NbSi2 (space group P6222), dissolved Cu, rich limits set by the pure elements or spontaneous vacancies, ignoring other compounds
functional: RPBE on r2SCAN geometries
remark: the same calculation in r2SCAN missed its lab check; this route is in doubt
equilibrium activation energy of diffusion by Nb vacancies, from its most stable site (Nb-rich): 10.67 eV
equilibrium activation energy of diffusion by Nb vacancies, from its most stable site (Si-rich): 6.72 eV

Nb2N (space group P-31m), dissolved Os, rich limits set by the pure elements or spontaneous vacancies, ignoring other compounds
functional: PBEsol on r2SCAN geometries
remark: the same calculation in r2SCAN missed its lab check
equilibrium activation energy of diffusion by Nb vacancies, from its most stable site (Nb-rich): 5.92 eV
equilibrium activation energy of diffusion by Nb vacancies, from its most stable site (N-rich): 4.31 eV

Nb4N3 (space group I4/mmm, No. 139), Ni dissolved, rich limits from the elemental reference phases or the onset of spontaneous vacancy formation, neglecting secondary compound phases
functional: r²SCAN
remark: this method missed its lab check; this route is in doubt
equilibrium activation energy of diffusion by Nb vacancies, from its most stable site (Nb-rich): 5.03 eV
equilibrium activation energy of diffusion by Nb vacancies, from its most stable site (N-rich): 3.20 eV

niobium mononitride (NbN) (space group P-6m2, No. 187), Pt dissolved, rich limits from the elemental reference phases or the onset of spontaneous vacancy formation, neglecting secondary compound phases
functional: optB86b-vdW on r2SCAN geometries
remark: the same calculation in r2SCAN missed its lab check
equilibrium activation energy of diffusion by Nb vacancies, from its most stable site (Nb-rich): 5.92 eV
equilibrium activation energy of diffusion by N vacancies, from its most stable site (Nb-rich): 6.55 eV
equilibrium activation energy of diffusion by Nb vacancies, from its most stable site (N-rich): 3.25 eV
equilibrium activation energy of diffusion by N vacancies, from its most stable site (N-rich): 14.56 eV